HSE06 hybrid DFT run on RhPtAl2 (Cmmm) finished: near-Fermi-level density of states (DOS, window half-width ≈ 0.2 eV) = 0.215 states/eV per atom, Fermi-surface average of vF = 10.06 10⁵ m/s, Voigt–Reuss–Hill shear modulus = 89.02 GPa, Young's modulus E in the Hill approximation = 234.0 GPa, Poisson's ratio νH in the Hill approximation = 0.314, longitudinal wave velocity of the polycrystalline aggregate = 5.559 km s⁻¹
r2SCAN meta-GGA run on CdAl2S4 (P-42m) finished: a = 5.208 Å, unit-cell parameter c = 5.826 Å, calculated density = 3.096 g/cc, mean nearest-neighbor separation = 2.310 Å [experiment: CdAl2S4 (thiogallate, I-4): density 3.06 g/cm³]
vdW-DF3-opt2 run on Zr5Nb3Pd2 (Amm2) (remark: doubtful: the cell and its end members may not have kept one structure) finished: Nb4Pd–Zr4Pd mixing energy (Fmmm endmembers as reference) = 97.72 meV per atom
HSE06+BSE run on Ba3SrHf4O12 (Amm2), +1.2% (001) biaxial strain finished: refractive index n at 589 nm with electron-hole interaction = 2.164